Calculated properties

formula & space group & theory & result \\
\hline
triclinic ordered Hf0.25Zr0.75O2 & No. 1 & PBE & mean bond length at the Zr site for 7-fold coordination 2.174 Å \\
triclinic ordered Hf0.75Zr0.25O2 & No. 1 & PBEsol & mean bond length at the Zr site for 7-fold coordination 2.149 Å \\
monoclinic ZrWO4 & No. 7 & PBE & mean bond length at the Zr site for 7-fold coordination 2.168 Å; mean bond length at the W site for 7-fold coordination 2.088 Å \\
monoclinic ordered Zr0.5Ti0.5O2 & No. 11 & PBEsol & mean bond length at the Zr site for 7-fold coordination 2.143 Å \\